Re (10-12) TB containing 2 Si solutes / PBE / grain boundary energy -0.337 J m-2 / interface separation work (W_sep) 5.46 J m-2 / strengthening/embrittling energy (positive if embrittling) 0.783 eV per solute / ΔE_seg of the most weakly bound solute -1.42 eV